With r²SCAN, we obtain for ordered Ba0.5Sr3.5PbTe5 (space group Amm2) a mean electron mass of 0.20 electron masses.
Calculations on AlGa2P3 (space group C222) with HSE06 (remark: doubtful) yield a mean electron mass of 0.36 electron masses.
With PBEsol+D3(BJ), we obtain for MgCd4Se2Te3 (space group Cm) a mean electron mass of 0.08 electron masses.
Calculations on SrCa2Te3 (space group Immm) with LDA (VWN) (remark: doubtful) yield a mean electron mass of 0.35 electron masses.
Calculations on SrLaAsS (space group R3m) with PBEsol yield a mean electron mass of 0.30 electron masses.
Calculations on Au2S4SnSr (space group I222) with MVS yield a mean electron mass of 0.39 electron masses.
Calculations on Cs2Se3 (space group Cmc21) with mBJ yield a mean electron mass of 0.63 electron masses.
With PBEsol, we obtain for LiNbO3-type ZnSnO3 (space group R3c) a mean electron mass of 0.19 electron masses.
With PBEsol, we obtain for AgBGeO4 (space group I-4) a mean electron mass of 0.38 electron masses.
Calculations on a free-standing 2D crystal of AuGaTe2 (space group Ibam) (layer count 1) with SCAN yield a mean electron mass of 0.21 electron masses.
With PBEsol, we obtain for CsRbScAgF6 (space group R3) a mean electron mass of 0.55 electron masses.
With r2SCAN+D3(BJ), we obtain for ordered W0.8Mo0.2S1.4Se0.6 (space group Cm) (remark: doubtful) a mean electron mass of 0.60 electron masses.